Formula & Case & Method & Remark & Result \\
\hline
hydroxylated α-cristobalite SiO2(101) (single silanols, 4.9 OH/nm²) & F atom (in a molecule with no bond to the surface; bonded to H; accepting 2 H bonds from O, donating an H bond to O) of intact adsorbed HF, adsorbed at an areal density of 0.61/nm² & r²SCAN ΔSCF on r²SCAN+rVV10 geometries & its lab check passed, but had no case like this & core-level F 1s binding energy (from the vacuum level of the adsorbate-free surface, calibrated to one measured line) 692.52 eV \\
bare α-Al2O3 (0001) substrate & F atom (bonded to C; one of 2 alike) of intact adsorbed CHF3, adsorbed at an areal density of 0.73/nm² & PBEsol ΔSCF on r²SCAN+rVV10 geometries & its lab check passed, but had no case like this & core-level F 1s binding energy (from the vacuum level of the adsorbate-free surface, calibrated to one measured line) 694.33 eV \\
clean monoclinic HfO2(-111) slab & F atom (in F5Mo; bonded to Mo; one of 2 alike) of the adsorbed product of the step MoF6 → MoF5* + F*, adsorbed at an areal density of 0.76/nm² & HSE06 ΔSCF on r²SCAN+rVV10 geometries & its lab check passed, but had no case like this; the product may have lower forms & core-level F 1s binding energy (from the vacuum level of the adsorbate-free surface, calibrated to one measured line) 689.88 eV \\
bare (100)-oriented silicon surface with asymmetric dimers in a primitive (2×2) pattern & F atom (in C4F6, which has no bond to the surface; bonded to C; F-C 1.30 Å; one of 2 alike) of reacted octafluorocyclobutane (split into C4F6 (with no bond to the surface) and 2 × F (on Si)), adsorbed at an areal density of 0.85/nm² & PBEsol ΔSCF on r²SCAN+rVV10 geometries & its lab check passed, but had no case like this; other products may be lower; less sure, as electrons probably drifted into a level that the hole pulls down & core-level F 1s binding energy (from the vacuum level of the adsorbate-free surface, calibrated to one measured line) 693.88 eV \\
clean Ru(0001) surface & F atom (bonded to 3 Ru of the surface; one of 2 alike) of reacted XeF2 (split into Xe (on Ru) and 2 × F (on Ru)), adsorbed at an areal density of 0.99/nm² & r²SCAN ΔSCF on r²SCAN+rVV10 geometries & its lab check passed, but had no case like this; other products may be lower & core-level F 1s binding energy (from the Fermi level, calibrated to one measured line) 683.15 eV \\